Simulation summary

Q: What does r²SCAN molecular dynamics give for the recoil ejection of Ga from the surface of uncovered GaP(110) substrate (Ga atom 0.60 Å below the topmost atom, with 3 Ga-P bonds to the surface, 7.103 eV recoil along the outward surface normal, 1.25 nm² cell, 0 K, single trajectory)?
A: The kinetic energy of the Ga along the normal (at 109.97 fs) is 1.95 eV, the kinetic energy of the Ga along the normal (at 134.38 fs) is 1.43 eV and the kinetic energy of the Ga along the normal (at 159.42 fs) is 1.04 eV.